Simulation summary

Calculations on Ba3ZnO4 (space group C2/c) (no spin) with r2SCAN+rVV10 yield a theoretical smallest direct band-gap energy E$_g$,dir of 2.23 eV.

Calculations on V$_4$Mo$_3$Al intermetallic (space group Im$\bar{3}$m, #229) with the RPA on formation and cohesion (on r2SCAN's orbitals) yield a formation energy E$_f$ at the RPA level of -0.16 eV/atom.

With r2SCAN, we obtain for Co2Si (space group Pnma) an enthalpy of formation of -0.31 eV/atom. When Co2Si (Pnma) is measured, the formation enthalpy is -27.6 kcal/mol, or -0.399 eV/atom (298 K, listed as formation energy).

With r2SCAN, we obtain for the (10$\bar{2}$) facet of Na$_2$Mg$_2$O$_3$ (sodium magnesium oxide) (space group P2$_1$/c, #14) a surface energy γ of 0.80 J m⁻².